Calculated properties

[ωB97X-D3(BJ)] gas-phase ligand exchange Co(tmeda)Cl2 + SiH2I2 → Co(tmeda)ClI + SiH2ClI, tmeda: tetramethylethylenediamine: distance between the newly bonded Co and I atoms in the first product = 2.53 Å, MBO of the newly formed Co–I bond in product 1 = 0.91, Hirshfeld atomic charge of cobalt in product 1 = 0.23 e, d(Si–Cl) of the new bond in the second product = 2.04 Å, Mayer bond order between the newly bonded Si and Cl atoms in the second product = 1.18, Hirshfeld charge on Si in the second product = 0.30 e
[ωB97X-D3(BJ)] gas-phase ligand exchange between Co(acac)2 and SiH2I2 yielding Co(acac)I and SiH2IOC(CH3)(CHC(CH3)(O)), acac: acetylacetonate: distance between the newly bonded Co and I atoms in the first product = 2.45 Å, MBO of the newly formed Co–I bond in product 1 = 1.10, Hirshfeld atomic charge of cobalt in product 1 = 0.38 e, d(Si–O) of the new bond in the second product = 1.72 Å, Mayer bond order between the newly bonded Si and O atoms in the second product = 1.44, Hirshfeld charge on Si in the second product = 0.33 e